{"compound": "lithium fluoride", "system": "at 5 GPa", "method": "HSE06@PBE", "theoretical direct gap Eg,dir [eV]": 12.20, "measured": "LiF (rock salt, Fm-3m) at ambient pressure: band gap 13.7 eV (mostly low-temperature values)"}
{"compound": "TaNbAl6", "space_group": "P4/mmm", "method": "PBEsol+SOC", "theoretical energy gap [eV]": 0.00}
{"compound": "NiCoMoSi3", "space_group": "R3m", "system": "biaxially strained by +0.8% in the (0001) plane", "method": "GGA-PBEsol", "out-of-plane strain normal to (0001) [%]": -0.739}
{"compound": "GeSSe", "system": "sheet", "method": "HSEsol", "theoretical energy gap [eV]": 0.71}
{"compound": "europium titanate", "space_group": "Pm-3m", "method": "GGA-PBEsol", "a [Å]": 3.879, "ρ [g/cm^3]": 7.052, "⟨dNN⟩ [Å]": 2.100, "distance from titanium to the closest atom in its first coordination shell [Å]": 1.939, "maximum distance from Ti to its first-shell neighbors [Å]": 1.939, "measured": "a = 3.904 Å (cubic perovskite), density 6.952 g/cm³ (perovskite type, X-ray cell volume)"}
{"compound": "TiSiO4", "space_group": "C2", "system": "+0.5% biaxial strain in the (100) plane", "method": "MACE-MPA-0 (machine-learned potential)", "atomic volume [A^3/atom]": 18.6}
{"compound": "HfPtS4", "space_group": "P2/m", "system": "-3.6% biaxial strain in the (100) plane", "method": "r²SCAN+rVV10", "hole effective mass (harmonic mean over directions) [m₀]": 0.631, "E(ε) − E(0) [meV atom⁻¹]": 28.88, "direction-averaged in-plane stress σip (positive for tension) [GPa]": -6.370}
{"compound": "Hf2SSe3", "space_group": "P3m1", "system": "-1.5% biaxial strain in the (0001) plane", "method": "PBE+D3(BJ)", "E(ε) − E(0) [meV atom⁻¹]": 5.051, "direction-averaged in-plane stress σip (positive for tension) [GPa]": -2.317}
{"compound": "tetragonal tungsten trioxide", "space_group": "P4/ncc", "method": "rSCAN", "remark": "doubtful: it includes the strain energy of another functional's geometry", "formation energy [eV per atom]": -2.29, "measured": "WO3 (yellow, P21/c): formation enthalpy -840 kJ/mol (298 K)"}
{"compound": "AuMn2Si", "space_group": "P4/mmm", "method": "DFT-LDA", "formation energy [eV per atom]": -0.06}
{"compound": "NbSe2", "system": "sheet, +3.6% biaxial strain in its plane", "method": "MACE-MPA-0 (machine-learned potential)", "E(ε) − E(0) [meV atom⁻¹]": 27.73, "average in-plane stress (tensile positive) [N/m]": 3.566}
{"compound": "Tl8C4Te2SeS", "space_group": "R3m", "system": "+1% biaxial strain in the (11-20) plane", "method": "r²SCAN", "atomic volume [A^3/atom]": 26.0}
{"compound": "Al5Mo", "space_group": "P6_322", "method": "PET-MAD-S 1.6 (machine-learned potential)", "Voigt–Reuss–Hill shear modulus [GPa]": 88.33, "E_VRH [GPa]": 213.7, "elastic stiffness c11 [GPa]": 235.5, "elastic stiffness c12 [GPa]": 75.38, "elastic stiffness c13 [GPa]": 54.71, "elastic stiffness c33 [GPa]": 264.6}
{"compound": "BiSb3Si4O14", "space_group": "R-3m", "method": "MACE-MPA-0+D3(BJ) (machine-learned potential)", "compression modulus [GPa]": 232}
{"compound": "In2B2N3P", "space_group": "Pmm2", "system": "at 2 GPa", "method": "GLLB-SC", "remark": "doubtful", "hole effective mass (harmonic mean over directions) [m₀]": 0.461}
{"compound": "Ge8SSe4Te3", "space_group": "Pm", "system": "+4.5% uniaxial strain along [010], other dimensions held", "method": "rev-vdW-DF2", "⟨dNN⟩ [Å]": 2.609, "distance from germanium to the closest atom in its first coordination shell [Å]": 2.406, "maximum distance from Ge to its first-shell neighbors [Å]": 3.216}